formula & space group & system & functional & remark & result \\
\hline
SnSiC$_2$ & R3m & (11-20) surface plane, 10.0 Å film & HSE06@PBE & - & electron affinity 4.41 eV \\
MoWGeSi$_3$ & P4mm & Al substitutional on Ge, 1 in 4 & PBE & - & lattice constant a 3.246 Å; lattice constant c 8.008 Å; mean distance from the doped site to its 10 nearest neighbours 2.680 Å; change in volume per atom -0.117 % \\
TiSiGe & P2/c & (001) surface plane, 6.0 Å film & PBEsol & - & density of states within about 0.2 eV of the Fermi level 0.704 states/eV per atom \\
VInCd$_2$As$_4$ & I-4 & Mg substitutional on Cd (site 2 of 2), 1 in 8 & PBE & - & substitution energy -0.73 eV \\
CuAl & C2/m & (100) surface plane, 8.6 Å film & LDA & - & density of states within about 0.2 eV of the Fermi level 0.301 states/eV per atom \\
LuRbOS & R3m & Cl substitutional on S, 1 in 7 & PBEsol & - & calculated widest gap near the Fermi level 2.005 eV; calculated gap between filled and empty levels 0.000 eV \\
Zn$_3$Cd$_2$MgO$_6$ & Pmmm & - & MACE-MPA-0 (machine-learned potential) & - & volume 11.4 Å³ per atom \\
KAsF$_6$ & R-3 & (11-20) surface plane, 3.7 Å film & r2SCAN & - & surface energy 0.13 J/m² \\
clinopyroxene MgGeO$_3$ & - & (001) surface plane, 7.7 Å film & PBE & - & mean distance to the nearest neighbour 1.808 Å; distance between the film's outermost nuclei 6.517 Å; shortest distance between two atoms 1.708 Å \\
Zr$_3$CN$_2$ & Immm & - & rev-vdW-DF2 & doubtful: it includes the strain energy of another functional's geometry & formation energy -1.73 eV per atom \\
nevskite (BiSe) & P-3m1 & Pb substituting for Bi (site 1 of 3), 1 in 18 & LDA & doubtful & net spin moment of the cell 0.499 μB; largest spin moment on one atom 0.069 μB \\
In2Ga2SSe3 & P3m1 & Pb substituting for In (site 1 of 2), 25% Pb & r2SCAN+D3(BJ) & - & calculated gap between filled and empty levels 0.000 eV \\